Calculations on Ag$_2$BeSiS$_4$ in I-4, No. 82 (start: r²SCAN) with G0W0 from r2SCAN yield a smallest vertical quasi-particle gap at the G₀W₀ level with an r²SCAN reference of 3.71 eV and a r2SCAN-based G0W0 direct–fundamental gap difference of 0.14 eV. Calculations on the (1 0 1) facet of TiNbAs in Pnma, No. 62 with r2SCAN meta-GGA yield a workfunction of 3.86 eV.